crystal; symmetry; system; experiment; method; remark; result
rocksalt zirconium(III) nitride(110); No. 225; 11.3 Å slab; -; AM05; -; average DOS within approximately ±0.2 eV of the Fermi level 0.372 states/eV per atom
Li₃Au; No. 225; substitutional magnesium impurity at the lithium site (next to 8 Li), substitution level 1/24; -; GGA-PBE; -; average DOS within approximately ±0.4 eV of the Fermi level 0.343 states/eV per atom
ordered Cs₀.₅Rb₀.₅H; No. 123; -; -; GGA-PBEsol; -; "average high-frequency dielectric constant 3.128; directionally averaged long-wavelength refractive index 1.769"
ReSTe; R3m; sheet, 2 layers; -; rev-vdW-DF2; -; energy of cleavage 0.55 J m⁻²
ordered InSbS₁.₅Te₁.₅; No. 8; -; -; PET-OMat-S+D3(BJ) (machine-learned potential); -; B0 32 GPa
MoSTe; No. 186; sheet, 1-layer-thick film; -; r²SCAN; -; computed band gap 1.26 eV
ordered Zr₀.₅Ti₀.₅SSe; No. 156; neutral vacancy on the sulfur sublattice (next to 3 Zr), 24-atom supercell at -3% equibiaxial strain parallel to (0001), pure elements as reservoirs; -; DFT-LDA; doubtful: it includes the strain energy of another functional's geometry; ΔEf 3.37 eV
Hf₂Ga(101); No. 140; 6.2 Å slab; -; GGA-PBE; -; specific surface energy 1.81 J m⁻²
PtCu₂(112̄0); No. 164; 4.0 Å slab; -; GGA-PBE; -; "average nearest-neighbor distance 2.529 Å; film thickness measured between the outermost atomic centers 2.657 Å; separation of the closest pair of atoms 2.455 Å"
TiCrC₂; No. 166; -; -; GGA-PBE; doubtful; atomic volume 9.2 Å3/atom
TiAu₄(110); No. 87; 13.7 Å slab; -; GGA-PBEsol; -; specific surface energy 1.45 J m⁻²
ordered Ge₁.₅Si₁.₅N₄; No. 44; neutral silicon antisite on the germanium site (4-fold site), 28-atom simulation cell, with respect to the elemental phases; -; GGA-PBE; -; ΔEf -1.85 eV
MnP-type platinum monosilicide(100); -; 11.2 Å slab; PtSi (Pnma): work function = 4.97 eV; PW91; -; work function φ 5.01 eV
WN (tungsten mononitride); No. 186; substitutional carbon impurity at the nitrogen site, substitution level 1/18; -; GGA-PBEsol; -; average DOS within approximately ±0.4 eV of the Fermi level 0.654 states/eV per atom
LiFe₂ZnAs₂; No. 99; substitutional copper impurity at the lithium site, substitution level 1/4; -; GGA-PBE; -; average DOS within approximately ±0.4 eV of the Fermi level 0.620 states/eV per atom
ordered YIn₀.₅Ga₀.₅O₃; No. 146; -; -; GGA-PBEsol; -; "density 5.983 g/cm3; average nearest-neighbor distance 2.077 Å; lattice constant a 5.494 Å; c 14.60 Å; mean bond length at the In site for 6-fold coordination 2.224 Å; mean bond length at the Ga site for 6-fold coordination 2.042 Å"